| crystal | symmetry | case | functional | remark | κ_L along the highest-κ_L direction (BTE, MLIP, 300 K) [W m⁻¹ K⁻¹] | LTC in the most thermally resistive direction at room temperature from the phonon Boltzmann equation with MLIP force constants [W m⁻¹ K⁻¹] | κ_ph anisotropy ratio (max/min, 300 K, MLFF + BTE) | isotopically pure mean κ_L at room temperature (MLIP, BTE) [W m⁻¹ K⁻¹] | a-axis lattice thermal conductivity at room temperature (BTE, machine-learned potential) [W m⁻¹ K⁻¹] | lattice contribution to the thermal conductivity along b at room temperature (Boltzmann transport, ML interatomic potential) [W m⁻¹ K⁻¹] |
|---|---|---|---|---|---|---|---|---|---|---|
| CuCr2O4 | I41/amd | temperature: 300, grain: 20 | Boltzmann equation in PET-OMat, on a structure that the potential relaxed and DFT didn't | without scattering by spins | 11.83 | 11.83 | 1.00 | 12.16 | 11.83 | 11.83 |